DFT results

| Compound | Symmetry | System | Method | Remark | Result |
|---|---|---|---|---|---|
| tin hexathiohypodiphosphate (Sn2P2S6) | R-3 | - | r2SCAN+rVV10 | - | formation enthalpy -0.36 eV/atom |
| Nb4C3 (niobium carbide) | C2/m | spin-orbit: if heavy | anisotropic Eliashberg theory in r2SCAN | - | anisotropic Eliashberg Tc (r2SCAN, with any spin-orbit correction) 1.4 K |
| RaZrO3 | Pm-3m | - | r2SCAN with the gap of HSE06, with independent particles | - | maximum principal index of refraction at λ = 450 nm 2.13 |
| Pr6N5 | C2/m | - | r²SCAN | 4f moments left out; the magnetic order is undecided | largest local moment 0.02 Bohr magnetons; magnetization 0.05 T; modulus of the electron spin polarization P(EF) 13 % |